Computed values

rutile GeO2 in #136 | DFT-HSE06 | shear modulus (Hill average) 151.5 GPa | Young's modulus (Hill average) 379.1 GPa | elastic constant C11 334.5 GPa | elastic constant C13 182.2 GPa | elastic constant C33 599.6 GPa | elastic constant C44 158.2 GPa; vs observed: shear modulus = 150.8 GPa (rutile structure, 298 K, isotropic average), Young's modulus = 378 GPa (tetragonal, isotropic average), C11 = 337.2 GPa (rutile structure, 298 K), C13 = 187.4 GPa (rutile structure, 298 K), C33 = 599.4 GPa (rutile structure, 298 K), C44 = 161.5 GPa (rutile structure, 298 K)